formula, symmetry, method, enthalpy of formation [eV per atom]
Ga₄In₈Sb₅P₇, "C2, No. 5", DFT-PBEsol, -0.14